First-principles data

[PBE+SOC] Sn4PbSTe4 (space group R3m) (remark: doubtful: it includes the strain energy of another functional's geometry): heat of formation = -0.35 eV/atom
[DFT (LDA)] TiSi2O6 (space group C222), -2.4% uniaxial strain along [010]: computed smallest direct gap = 4.335 eV
[rigid-ion Morse (force field)] Zr2GeSiO8 (space group P-4m2), +3% (100) biaxial strain: elastic strain energy = 16.41 meV/atom, avg. in-plane stress (+ = tension) = 3.586 GPa
[rVV10] tungsten disulfide (space group P6_3/mmc), lattice parameters set to WSe2 values: mean nearest-neighbour (NN) spacing = 2.475 angstrom, mean S-site bond distance (CN = 3) = 2.475 angstrom